First-principles data

With optB88-vdW//rev-vdW-DF2, we obtain for CH3NHCH2* ⟶ CH3NHCH* + H* at the Si-terminated (011) facet of RhSi (MnP structure type, lattice constants b < a < c) (remark: the same calculation in rev-vdW-DF2 missed its lab check) a reaction barrier measured from the adsorbed reactant of 0.77 eV.
Calculations on breakdown of CH2CCHC already adsorbed on iridium (111) into CH2C* and CHC* with r²SCAN+rVV10//rev-vdW-DF2 (remark: the same calculation in rev-vdW-DF2 missed its lab check) yield a reaction barrier measured from the adsorbed reactant of 1.49 eV.
Calculations on the reaction Mo(N(CH3)2)(NH3)* → Mo(N(CH3)2)(NH2)* + H* on Mo/N-terminated β-Mo2N(001) with r²SCAN+rVV10//rev-vdW-DF2 (remark: the same calculation in rev-vdW-DF2 missed its lab check) yield a reaction barrier measured from the adsorbed reactant of 0.69 eV.
With optB88-vdW//rev-vdW-DF2, we obtain for the reaction cyclo[CH2CH2CH2CH2CH]* → cyclo[CH2CH2CH2CHCH]* + H* on Ni/Si-terminated NiSi(111) (remark: the same calculation in rev-vdW-DF2 missed its lab check) a reaction barrier measured from the adsorbed reactant of 1.32 eV.
Calculations on the reaction Mo((CH3)3CN)(N(CH3)2)* → Mo((CH3)3CN)* + N(CH3)2* on Mo(111) with rev-vdW-DF2 (remark: this method missed its lab check) yield a reaction barrier measured from the adsorbed reactant of 0.78 eV.
Calculations on the decomposition of surface-bound RhI2 to surface-bound RhI and iodine adatom on Rh(111) with r²SCAN+rVV10//rev-vdW-DF2 (remark: the same calculation in rev-vdW-DF2 missed its lab check; the saddle has no imaginary mode on a rigid slab; the slab's lower magnetic state isn't used) yield a reaction barrier measured from the adsorbed reactant of 0.38 eV.
Calculations on the decomposition of surface-bound CH3CH2C(C)O to surface-bound CH3CHC(C)O and hydrogen adatom on Ru(10-15) with rev-vdW-DF2 (remark: this method missed its lab check) yield a reaction barrier measured from the adsorbed reactant of 0.37 eV.
Calculations on Cu(CH3C(O)CHC(CH2)O)(P(CH3)3)* → Cu(P(CH3)3)* + CH3C(O)CHC(CH2)O* on the Cu(111) surface with RPBE//rev-vdW-DF2 yield a reaction barrier measured from the adsorbed reactant of 0.44 eV.
With rev-vdW-DF2, we obtain for the surface dissociation step HCN* + * → CN* + H* on Co/Si-terminated CoSi2(110) (remark: this method missed its lab check) a reaction barrier measured from the adsorbed reactant of 0.89 eV and a transition-state energy relative to the gas-phase reactant of -0.57 eV.
With rev-vdW-DF2, we obtain for C2H6_ad → 2 CH3_ad on Al/Sc-terminated Al3Sc(111) (remark: this method missed its lab check) a reaction barrier measured from the adsorbed reactant of 2.62 eV and a transition-state energy relative to the gas-phase reactant of 2.32 eV.
With rev-vdW-DF2, we obtain for the reaction CH3CH2CH3* → CH3CHCH3* + H* on Si-terminated C54-TiSi2(111) (remark: this method missed its lab check) a reaction barrier measured from the adsorbed reactant of 1.44 eV and a transition-state energy relative to the gas-phase reactant of 1.15 eV.
With RPBE//rev-vdW-DF2, we obtain for the reaction Cu(hfac)2* → Cu(hfac)* + hfac* on Al-terminated θ-CuAl2(001) precovered with 1.1 hfac per nm² (1.83 nm² cell, hfac: hexafluoroacetylacetonate) (remark: the surface itself rearranges; the layer rearranges into a higher form than its reference, and a lower one may exist; only an estimate, as no saddle converged) a reaction barrier measured from the adsorbed reactant of 0.13 eV.
Calculations on the bond scission of adsorbed SiCl2N(CH3)2 that gives N(CH3)2* and SiCl2* on the Si-terminated (10-12) surface of TaSi2 with optB88-vdW//rev-vdW-DF2 (remark: the same calculation in rev-vdW-DF2 missed its lab check; the barrier may be far too high, as the path may not begin at the reactant's lowest pose) yield a reaction barrier measured from the adsorbed reactant of 0.89 eV.
Calculations on CH3OH* → CH2OH* + H* on the Al-terminated RuAl(100) surface with r²SCAN+rVV10//rev-vdW-DF2 (remark: the same calculation in rev-vdW-DF2 missed its lab check) yield a reaction barrier measured from the adsorbed reactant of 1.49 eV and a transition-state energy relative to the gas-phase reactant of 0.64 eV.
With optB88-vdW//rev-vdW-DF2, we obtain for the dissociation of cyclo[C(CH2CH3)CH2CH2CH2CH2]* into cyclo[C(CH2CH3)CH2CH2CH2CH]* and H* on the Si-terminated IrSi(011) surface (axes b < a < c) (remark: the same calculation in rev-vdW-DF2 missed its lab check) a reaction barrier measured from the adsorbed reactant of 1.03 eV.
Calculations on Al(acac)(CH3)2* → Al(CH3)2* + acac* on the Al/Co-terminated CoAl(110) surface (acac: acetylacetonate) with rev-vdW-DF2 (remark: this method missed its lab check; the program warned about an electronic state; only an estimate, as no saddle converged) yield a reaction barrier measured from the adsorbed reactant of 0.97 eV and a transition-state energy relative to the gas-phase reactant of -1.05 eV.
Calculations on Ta(NH3)F5(ads) → TaF5(ads) + NH3(ads) on ε-TaN(10-11) (N termination) with r²SCAN+rVV10//rev-vdW-DF2 (remark: the same calculation in rev-vdW-DF2 missed its lab check; the barrier may be far too high, as the path may not begin at the reactant's lowest pose) yield a reaction barrier measured from the adsorbed reactant of 1.44 eV.
Calculations on the reaction CH2C* → CH2* + C* on Mo/Si-terminated tetragonal MoSi2(110) with RPBE//rev-vdW-DF2 yield a reaction barrier measured from the adsorbed reactant of 1.96 eV.
Calculations on SiH4* → SiH3* + H* on the Si-terminated NiSi2(111) surface with RPBE//rev-vdW-DF2 yield a reaction barrier measured from the adsorbed reactant of 0.96 eV and a transition-state energy relative to the gas-phase reactant of 1.05 eV.
Calculations on the surface dissociation step Ir(C2H5)F5* + * → Ir(C2H4)F5* + H* on Al/Ir-terminated IrAl(110) with r²SCAN+rVV10//rev-vdW-DF2 (remark: the same calculation in rev-vdW-DF2 missed its lab check; the path may rise further; only an estimate, as no saddle converged; further bonds break past the saddle) yield a reaction barrier measured from the adsorbed reactant of 0.08 eV.
With rev-vdW-DF2, we obtain for Ta(CH3CH(CH2)CH3)(CH3)3Cl(ad) → Ta(CH3C(CH2)CH3)(CH3)3Cl(ad) + H(ad) (Al3Ta(110) slab, Al termination) (remark: this method missed its lab check; further bonds break past the saddle) a reaction barrier measured from the adsorbed reactant of 1.02 eV.
With RPBE//rev-vdW-DF2, we obtain for the CH3NC* → CH2NC* + H* step on ruthenium/silicon-terminated CsCl-type RuSi(110) a reaction barrier measured from the adsorbed reactant of 1.93 eV.
Calculations on the surface dissociation step CoH(PF3)2* + * → Co(PF3)2* + H* on Co/Si-terminated CoSi(100) with r²SCAN+rVV10//rev-vdW-DF2 (remark: the same calculation in rev-vdW-DF2 missed its lab check; the slab's lower magnetic state isn't used) yield a reaction barrier measured from the adsorbed reactant of 0.49 eV.
Calculations on Ni(CO)2(ads) → Ni(CO)(ads) + CO(ads) on mixed-terminated (Al/Ni) NiAl(110) with optB88-vdW//rev-vdW-DF2 (remark: the same calculation in rev-vdW-DF2 missed its lab check) yield a reaction barrier measured from the adsorbed reactant of 0.51 eV.